| compound | symmetry | system | functional | remark | result |
|---|---|---|---|---|---|
| trigonal Cr2ZrBa3O9 | P-3m1, No. 164 | neutral Li interstitial, supercell size: 30 atoms | HSE06 hybrid DFT | - | density of states within about 0.4 eV of the Fermi level 0.083 states/eV per atom; spin polarisation near the Fermi level 100 %; net spin moment of the cell 9 μB; largest spin moment on one atom 2.248 μB |
| Ca2IrNi4Sb3 | C222 | Cu substituting for Ni (site 3 of 3), 1 in 12 | HSE06 hybrid DFT | - | density of states within about 0.4 eV of the Fermi level 0.542 states/eV per atom |
| hexagonal NiPdCo2 | P-6m2, No. 187 | - | DFT (PBEsol) | - | density of states within about 0.4 eV of the Fermi level 1.135 states/eV per atom; spin polarisation near the Fermi level -66.79 %; largest spin moment on one atom 1.803 μB |
| cubic SnYBa2O6 | Fm-3m, No. 225 | - | HSE03 | - | density of states within about 0.4 eV of the Fermi level 0.677 states/eV per atom |
| cubic NiLiH3 | Pm-3m, No. 221 | neutral vacant H site, supercell size: 40 atoms | M11-L | doubtful | density of states within about 0.4 eV of the Fermi level 0.183 states/eV per atom |
| rhombohedral RuPdF6 | R-3, No. 148 | Os-for-Ru substitution, 1 out of 4 | DFT-LDA | doubtful: the cells may be in different spin or electronic states, so their differences needn't come from the stated change | density of states within about 0.4 eV of the Fermi level 0.748 states/eV per atom; spin polarisation near the Fermi level -16.38 %; net spin moment of the cell 3.792 μB |
| tetragonal Al5Co4Rh | P4/mmm, No. 123 | - | DFT (PBEsol) | - | density of states within about 0.4 eV of the Fermi level 0.467 states/eV per atom |
| orthorhombic SnRh2Y5 | Fmmm, No. 69 | neutral vacant Y site (site 2 of 3), supercell size: 32 atoms | r2SCAN meta-GGA | - | density of states within about 0.4 eV of the Fermi level 0.836 states/eV per atom |